DFT results

DFT (r2SCAN) predicts that Sc$_8$C$_3$OSe$_3$ (No. 166) has a R at λ = 450 nm of 37 %, a R at λ = 550 nm of 34 %, a R at λ = 633 nm of 32 % and a R at λ = 650 nm of 30 %. DFT (r2SCAN) gives Rh2WO6 (P42/mnm) a R at λ = 450 nm of 35 %, a R at λ = 550 nm of 40 %, a R at λ = 633 nm of 39 % and a R at λ = 650 nm of 39 %. DFT (r2SCAN) predicts that LaMg$_5$Ni (No. 63) has a R at λ = 450 nm of 66 %, a R at λ = 550 nm of 65 %, a R at λ = 633 nm of 66 % and a R at λ = 650 nm of 66 %. DFT (r2SCAN) predicts that CaLaPtAu (No. 216) has a R at λ = 450 nm of 38 %, a R at λ = 550 nm of 45 %, a R at λ = 633 nm of 43 % and a R at λ = 650 nm of 43 %. DFT (r2SCAN) gives Ti3CoAl2C (Fd-3m) a R at λ = 450 nm of 46 %, a R at λ = 550 nm of 50 %, a R at λ = 633 nm of 51 % and a R at λ = 650 nm of 53 %. DFT (r2SCAN) predicts that TaAl (No. 63) has a R at λ = 450 nm of 47 %, a R at λ = 550 nm of 53 %, a R at λ = 633 nm of 56 % and a R at λ = 650 nm of 56 %. DFT (r2SCAN) predicts that TiRhSn (No. 194) has a R at λ = 450 nm of 47 %, a R at λ = 550 nm of 49 %, a R at λ = 633 nm of 53 % and a R at λ = 650 nm of 54 %. DFT (r2SCAN) predicts that BaCaAuZn (No. 38) has a R at λ = 450 nm of 46 %, a R at λ = 550 nm of 59 %, a R at λ = 633 nm of 59 % and a R at λ = 650 nm of 60 %. DFT (r2SCAN) gives Pt$_3$InB (No. 166) a R at λ = 450 nm of 56 %, a R at λ = 550 nm of 53 %, a R at λ = 633 nm of 54 % and a R at λ = 650 nm of 55 %. r2SCAN+rVV10 gives BaLaAu2Sb2 (P63/mmc) a R at λ = 450 nm of 42 %, a R at λ = 550 nm of 40 %, a R at λ = 633 nm of 39 % and a R at λ = 650 nm of 41 %. DFT (r2SCAN) predicts that Au$_8$Al$_2$Bi (No. 12) has a R at λ = 450 nm of 71 %, a R at λ = 550 nm of 72 %, a R at λ = 633 nm of 74 % and a R at λ = 650 nm of 74 %. DFT (r2SCAN) predicts that LaRu2Ga5 (Immm) has a R at λ = 450 nm of 43 %, a R at λ = 550 nm of 51 %, a R at λ = 633 nm of 55 % and a R at λ = 650 nm of 55 %. DFT (r2SCAN) gives SrCaCu (No. 12) a R at λ = 450 nm of 52 %, a R at λ = 550 nm of 65 %, a R at λ = 633 nm of 71 % and a R at λ = 650 nm of 73 %. DFT (r2SCAN) gives Cs$_2$Au$_3$H$_6$ (No. 12) a R at λ = 450 nm of 21 %, a R at λ = 550 nm of 13 %, a R at λ = 633 nm of 16 % and a R at λ = 650 nm of 16 %. DFT (r2SCAN) predicts that Sr$_2$MgPd$_3$Ga$_4$ (No. 115) has a R at λ = 450 nm of 60 %, a R at λ = 550 nm of 70 %, a R at λ = 633 nm of 74 % and a R at λ = 650 nm of 74 %. DFT (r2SCAN) gives YMg$_6$Cu$_6$ (No. 71) a R at λ = 450 nm of 49 %, a R at λ = 550 nm of 69 %, a R at λ = 633 nm of 78 % and a R at λ = 650 nm of 79 %. DFT (r2SCAN) gives NiRh$_2$Pt (No. 123) a R at λ = 450 nm of 73 %, a R at λ = 550 nm of 76 %, a R at λ = 633 nm of 78 % and a R at λ = 650 nm of 78 %. DFT (r2SCAN) predicts that La2YNi2B2N3 (I4/mmm) has a R at λ = 450 nm of 33 %, a R at λ = 550 nm of 31 %, a R at λ = 633 nm of 32 % and a R at λ = 650 nm of 32 %. DFT (r2SCAN) predicts that La$_2$Mg$_4$IrPt (No. 38) has a R at λ = 450 nm of 52 %, a R at λ = 550 nm of 54 %, a R at λ = 633 nm of 54 % and a R at λ = 650 nm of 54 %. DFT (r2SCAN) gives Sc$_2$Pt$_5$Zn (No. 55) a R at λ = 450 nm of 63 %, a R at λ = 550 nm of 63 %, a R at λ = 633 nm of 62 % and a R at λ = 650 nm of 62 %. r2SCAN+rVV10 predicts that Ca2IrSi (R3m) has a R at λ = 450 nm of 45 %, a R at λ = 550 nm of 56 %, a R at λ = 633 nm of 43 % and a R at λ = 650 nm of 45 %. DFT (r2SCAN) gives La3Rh2In3Ge (P-62m) a R at λ = 450 nm of 53 %, a R at λ = 550 nm of 54 %, a R at λ = 633 nm of 54 % and a R at λ = 650 nm of 53 %. DFT (r2SCAN) gives CoMn$_3$N$_4$ (No. 121) a R at λ = 450 nm of 52 %, a R at λ = 550 nm of 48 %, a R at λ = 633 nm of 43 % and a R at λ = 650 nm of 43 %. DFT (r2SCAN) predicts that BaAu$_4$Ga$_2$Al (No. 166) has a R at λ = 450 nm of 66 %, a R at λ = 550 nm of 65 %, a R at λ = 633 nm of 64 % and a R at λ = 650 nm of 64 %.